Computed values

Formula, Symmetry, System, Method, Remark, Result
BaSi₂, P6₃/mmc, -, AM05, -, D(E) averaged from about 0.4 eV below to about 0.4 eV above E_F 0.305 states/eV per atom
CuAuBi₃, P2₁/m, -, r2SCAN meta-GGA, -, volumetric mass density 11.47 g cm⁻³; average nearest-neighbor distance 2.783 Å; unit-cell edge length a 7.830 Å; unit cell dimension b 4.241 Å; unit cell dimension c 7.840 Å; lattice angle β of the conventional cell 99.15 degrees
Sc2RhSn, P4/mmm, -, HSE06 hybrid DFT, -, D(E) averaged from about 0.2 eV below to about 0.2 eV above E_F 0.363 states/eV per atom; mean magnitude of the group velocity on the Fermi surface 5.942 10⁵ m/s
Ti₃Mo₂Si₂C₇, R3m, -1.5% (0001) biaxial strain, DFT (PBEsol), -, strain energy 5.383 meV/atom; mean biaxial stress (tension positive) -4.722 GPa
TiCuSi2, P4/nmm, -, r2SCAN meta-GGA, -, D(E) averaged from about 0.2 eV below to about 0.2 eV above E_F 0.468 states/eV per atom
WRu₃, P6₃/mmc, -, HSE06 hybrid DFT, without LO-TO splitting, maximum zone-center phonon frequency (no LO-TO splitting) 255 cm-1
Nb2AuC, P63/mmc, -, HSE06 hybrid DFT, -, atomic volume 14.8 Å³/atom
CoPdPt₂N, P4/mmm, constrained to the CoPdNi₂N lattice, DFT (PBEsol), -, net magnetic moment μ 0.32 μB/atom